PET-OMat-S (machine-learned potential) predicts that CoMn (R-3m, no. 166) has a frequency of the lowest Γ-point optical mode (negative values denote imaginary frequencies) of 112.7 cm-1.
PET-OMat-S (machine-learned potential) predicts that Hf4V3MoGa4 (I-42m) has a formation energy of -0.3 eV/atom.
GFN1-xTB (tight binding) predicts that SiGe4C (P3m1) (+1.5% uniaxial strain along [1-100]) has a density of states within about 0.2 eV of the Fermi energy of 0.124 states/eV per atom, an elastic strain energy of -0.252 meV atom⁻¹ and a uniaxial stress (+ tensile, − compressive) of -0.304 GPa.
r²SCAN gives Mn3FeNi2 (P4/mmm, no. 123) (+1.5% isotropic strain within the (110) plane) a lattice strain Δd/d0 of the (110) planes of 1.373 %.